Calculated properties

Within rev-vdW-DF2, an ordered monolayer of the sulfonic acid C18H38O3S (R-SO3H → RSO3* + ½ H2, R = octadecyl) on unmodified RuAl (110) surface (remark: this kind of calculation missed its lab check; r2SCAN+rVV10's magnetism here may be an artefact) is found to have a grafting density that minimizes the energy per molecule (candidates 3.19 and 3.99) of 3.99 molecules/nm².

Within BEEF-vdW on rev-vdW-DF2 geometries, an ordered monolayer of the thiol C12H10S (R-SH → RS* + H*, R = biphenyl-4-yl, H* on a surface anion) on unmodified GaN (10-10) surface (remark: this kind of calculation missed its lab check) is found to have a packing density with the lowest energy per molecule among 2.43, 3.04 and 4.06 of 3.04 molecules/nm².

An ordered monolayer of the phosphonic acid C11H25O3P (R-PO(OH)2 → RPO3H* + ½ H2, R = undecyl) on unmodified platinum (111) was studied in r2SCAN+rVV10 on rev-vdW-DF2 geometries (remark: this kind of calculation missed its lab check; at one density or more, includes a rearrangement of the surface), where its packing density with the lowest energy per molecule among 3.75, 4.28 and 5 equals 5.00 molecules/nm².

An ordered monolayer of the phosphonic acid C6H6F9O3P (R-PO(OH)2 → RPO3H* + ½ H2, R = 1H,1H,2H,2H-perfluorohexyl) on unmodified copper (100) was studied in optB88-vdW on rev-vdW-DF2 geometries (remark: this kind of calculation missed its lab check), where its packing density with the lowest energy per molecule among 2.25, 2.63 and 3.16 equals 3.16 molecules/nm².

Within BEEF-vdW on rev-vdW-DF2 geometries, an ordered monolayer of the thiol C11H24OS (R-SH → RS* + ½ H2, R = 11-hydroxyundecyl) on bare Au(111) (remark: this kind of calculation missed its lab check; without the metal adatoms that real thiolates bind; without the herringbone reconstruction) is found to have a packing density with the lowest energy per molecule among 3.92, 4.58 and 5.49 of 4.58 molecules/nm².

Within optB88-vdW on rev-vdW-DF2 geometries, an ordered monolayer of the phosphonic acid C8H19O3P (R-PO(OH)2 → RPO3* + H2, R = octyl) on bare NiAl(110) (remark: this kind of calculation missed its lab check; at one density or more, the molecules pull a cation off the surface, and may etch it) is found to have a grafting density that minimizes the energy per molecule (candidates 3.46 and 4.33) of 3.46 molecules/nm².